First-principles data

PBEsol, with the gap widened to HSE06's run on tetragonal SrTiN2 (P4/nmm) finished: high-frequency dielectric constant with the band gap corrected to the HSE06 value = 7.1, total (electronic + ionic) dielectric constant with the gap shifted to that of HSE06 = 32.5